DFT results

| crystal | functional | spacing [Å] |
|---|---|---|
| Ag(001) in contact with InTaO₄(010) | r2SCAN+rVV10 | 2.09 |
| Cu(001) in contact with CaMoO₄(001) | r2SCAN+rVV10 | 1.95 |
| Li(110) on Pt2Si(101) (ThH2 structure) | r2SCAN+rVV10 | 1.55 |
| Cd(0001) in contact with ZnAl₂O₄(001) | r2SCAN+rVV10 | 2.92 |
| Cu(111) in contact with β-silicon nitride-structured Si₃N₄(0001) | r2SCAN+rVV10 | 1.57 |
| Pd(111) in contact with ZrSiO₄(101) | r2SCAN+rVV10 | 2.26 |
| Re(0001) in contact with LaAlO₃(101̄0) | r2SCAN+rVV10 | 1.62 |
| CuPd(110) in contact with SnO₂(101) | r2SCAN+rVV10 | 1.56 |
| Rh(001) in contact with CaMoO₄(001) | r2SCAN+rVV10 | 1.70 |
| Pt(001) in contact with graphite-structured C(0001) | r2SCAN+rVV10 | 3.32 |
| Co(0001) in contact with polar orthorhombic hafnia-structured HfO₂(100) | r2SCAN+rVV10 | 1.53 |
| Ir(111) on SiO2(110) (rutile structure) | r2SCAN+rVV10 | 2.07 |
| V(110) on TaSi2(11−21) (C40 structure) | r2SCAN+rVV10 | 1.86 |
| W(110) in contact with YPO₄(100) | r2SCAN+rVV10 | 2.14 |
| Ag(111) in contact with ScPO₄(100) | r2SCAN+rVV10 | 2.38 |
| W(110) in contact with Mg-terminated KMgF₃(001) | r2SCAN+rVV10 | 2.42 |